Computed values

Calculations on wurtzite AlN with Ga on 66.7% of the cation sites (stress-free, one quasi-random Ga32Al16N48 cell, lowest unconstrained path found for polarization reversal in 48 formula units) with r2SCAN+rVV10 yield a volume per cation site (at the transition state) of 22.51 Å³, a c/a ratio (at the transition state) of 1.640 and a theoretical band gap (at the transition state) of 2.88 eV.